Computed values

With GFN1-xTB (tight binding), we obtain for MoSSe [#186] (remark: doubtful: it relaxed to a cell whose proportions differ from the given one's by over 8%) a CBM effective mass of 0.87 m_e.
With r2SCAN, we obtain for Br6CsGe2K [#6] a CBM effective mass of 0.59 m_e.
With PBEsol, we obtain for omeiite (As2Os) [#58] (+1.5% (010) biaxial strain) a CBM effective mass of 0.30 m_e.
Calculations on 3R-molybdenum disulphide (-1% (0001) biaxial strain) with PBE yield a CBM effective mass of 0.57 m_e. In the lab, MoS2 (P63/mmc) shows an electron mass of 0.85 m_e (approximate, electron-doped surface layer, density of order 1e13 cm-2, ARPES).
With r2SCAN, we obtain for α-lithium gallate (uniaxially strained by +1.2% along [11-20]) a CBM effective mass of 0.41 m_e.
With GLLB-SC, we obtain for Be5CdSe6 [#156] a CBM effective mass of 0.42 m_e.
Calculations on LaYO3 (lanthanum yttrium oxide) [#156] (+1.2% (0001) biaxial strain) with PW91 yield a CBM effective mass of 1.03 m_e.
With r2SCAN, we obtain for tetragonal Ge3Ru2 (biaxially strained by +1.5% in the (001) plane, cell otherwise fixed) a CBM effective mass of 2.16 m_e.
With PBE, we obtain for Ga4MgO8Zn [#216] a CBM effective mass of 0.26 m_e.
Calculations on Ge2Mg3O8Zn [#166] with PBEsol yield a CBM effective mass of 0.29 m_e.
With PBEsol, we obtain for HfZrSi2O8 [I-4m2] (-1.6% uniaxial strain along [100]) (remark: doubtful) a CBM effective mass of 1.77 m_e.
Calculations on Hf2Zr3O10 [I4/mmm] (-1% biaxial strain in the (001) plane) with PBEsol yield a CBM effective mass of 0.77 m_e.
With PBE+D3(BJ), we obtain for Al4TeSe2S [P3m1] (on the lattice of Ga4TeSe2S) a CBM effective mass of 0.63 m_e.
With PBEsol, we obtain for MgO3Zn2 [#146] a CBM effective mass of 0.22 m_e.
With LDA, we obtain for InN6Sc5 [#12] a CBM effective mass of 0.32 m_e.
With PBE, we obtain for Mo4Se3Te5 [#156] a CBM effective mass of 0.59 m_e.
With r2SCAN, we obtain for Al2LaO6Y [#121] a CBM effective mass of 0.64 m_e.
With PBEsol, we obtain for LaO6Sc2Y [#156] a CBM effective mass of 1.50 m_e.
Calculations on AsNbO4 [Pna21] with GLLB-SC yield a CBM effective mass of 2.58 m_e.
With LDA, we obtain for BGaN2 [#187] a CBM effective mass of 0.68 m_e.
With LDA, we obtain for RbKAl2Cl8 [Cmmm] a CBM effective mass of 0.45 m_e.
Calculations on CaPbTe2 [#123] (+0.8% (001) biaxial strain) with TPSS yield a CBM effective mass of 0.14 m_e.
Calculations on Ga4AlAs5 [Imm2] with revPBE+D3(BJ) yield a CBM effective mass of 0.05 m_e.
Calculations on Cu2ScGaO4 [P-3m1] with r2SCAN yield a CBM effective mass of 0.50 m_e.